DFT results

KGe6 [Cmcm] was studied in PET-OMat-S (machine-learned potential) (remark: without LO-TO splitting), where its maximum zone-center phonon frequency (no LO-TO splitting) equals 237 cm^-1.
Within rVV10, Ta2Se5 [Pmmn] ((001) in-plane biaxial strain of -3%) is found to have an orientationally averaged effective hole mass (harmonic average) of 0.502 mₑ, a strain energy per atom of 10.31 meV/atom and a mean in-plane stress (negative in compression) of -1.722 GPa.
Zr3W3Ir2 [Pmm2] was studied in PET-MAD-S 1.6 (machine-learned potential), where its compression modulus equals 190 GPa.
Within DFT-r2SCAN, WPtNi2Al4 [R3m] (+0.75% uniaxial strain along [11-20]) is found to have a length of lattice vector c of 20.88 Å, a ρ_calc of 9.413 g/cm3, an average nearest-neighbor distance of 2.514 Å, a shortest bond length from W to its first coordination sphere of 2.592 Å, a longest center-to-vertex distance in the W coordination polyhedron of 3.043 Å and a mean strain normal to the load axis of -0.265 %.